Calculated properties

ordered Mg0.75Cd0.25Te (P-43m), Sc substituting for Cd (Sc_Cd), alloy with ordered site occupancies | HSE06 hybrid DFT | distance from the Sc atom to its nearest neighbour, Te (charge 0) 2.89 Å | displacement of the Sc atom from the lattice site (charge 0) 0.01 Å